1. Sr₂Ca₂P₂S (space group I4/mmm): GLLB-SC hole mass (harmonic mean over directions) 0.638 m_e
2. Ba₂YAsO₆ (space group Fm3̄m), at the lattice parameters of Ba₂ScAsO₆: DFT (r2SCAN) theoretical band gap 4.8 eV